Simulation summary

We ran RPBE on Ir(111)-supported Mn4 cluster (unreacted with the surface) (remark: the same calculation in r2SCAN+rVV10 missed its lab check) and found that its energy of the heaped or upright form less the flat-lying form is 1.65 eV. We ran r²SCAN+rVV10 on Rh(111)-supported Sb3 cluster (unreacted with the surface) (remark: this method missed its lab check; the program warned about an electronic state; the slab's magnetism may be an artefact) and found that its energy of the heaped or upright form less the flat-lying form is 3.22 eV. We ran r²SCAN+rVV10 on a cluster of 6 Sb atoms on W(110) precovered with 0.5 ML of O at threefold sites in a (2×1) pattern (unreacted with the surface) (remark: this method missed its lab check; the flat form isn't level) and found that its energy of the heaped or upright form less the flat-lying form is 0.75 eV. We ran r²SCAN+rVV10 on Nb_4/c-TaN(100) (clean surface, distorted cubic substrate) (unreacted with the surface) (remark: this method missed its lab check; rests on an intact structure that is metastable against reacting with the surface; the slab's magnetism may be an artefact; a soft, vacancy-free slab, unlike the real crystal) and found that its energy of the heaped or upright form less the flat-lying form is 2.75 eV. We ran r²SCAN+rVV10 on a 4-atom Zn cluster on monolayer MoTe2 (unreacted with the surface) (remark: this method missed its lab check) and found that its energy of the heaped or upright form less the flat-lying form is -0.03 eV. When a 4-atom Al cluster on hydroxylated monoclinic HfO<sub>2</sub>(-111), with 2.3 terminal OH and 2.3 bridging OH per nm² (unreacted with the surface) is calculated with r²SCAN+rVV10 (remark: this method missed its lab check; the flat form isn't level), the energy of the heaped or upright form less the flat-lying form is -0.05 eV. We ran r²SCAN+rVV10 on a 2-atom Re cluster on bare GaN(10-10) (unreacted with the surface) (remark: this method missed its lab check; rests on an intact structure that is metastable against reacting with the surface) and found that its energy of the heaped or upright form less the flat-lying form is 1.38 eV. When a 5-atom Fe cluster on Ag(111) (unreacted with the surface) is calculated with RPBE (remark: the same calculation in r2SCAN+rVV10 missed its lab check), the energy of the heaped or upright form less the flat-lying form is -0.63 eV. We ran rev-vdW-DF2 on the Bi_5 cluster on α-Al<sub>2</sub>O<sub>3</sub>(0001) hydroxylated with 15.3 bridging OH per nm² (unreacted with the surface) (remark: the same calculation in r2SCAN+rVV10 missed its lab check; the flat form isn't level) and found that its energy of the heaped or upright form less the flat-lying form is -0.77 eV. When a 4-atom rhenium nucleus on clean WC(0001) (W-terminated) (unreacted with the surface) is calculated with r²SCAN+rVV10 (remark: this method missed its lab check), the energy of the heaped or upright form less the flat-lying form is 1.77 eV. When a 6-atom In cluster on monolayer 1T-SnS2 (unreacted with the surface) is calculated with rev-vdW-DF2 (remark: the same calculation in r2SCAN+rVV10 missed its lab check; a larger cell may hold a lower, longer shape; rests on an intact structure that is metastable against reacting with the surface), the energy of the heaped or upright form less the flat-lying form is 0.67 eV. We ran HSE06+D3(BJ)//r²SCAN+rVV10 on a 4-atom Mn cluster on β-Si<sub>3</sub>N<sub>4</sub>(10-10) with 4.5 NH<sub>2</sub> and 4.5 NH per nm² (unreacted with the surface) (remark: the same calculation in r2SCAN+rVV10 missed its lab check; may include a change of the surface itself; its magnetic state differs between methods; the flat form isn't level) and found that its energy of the heaped or upright form less the flat-lying form is -0.27 eV.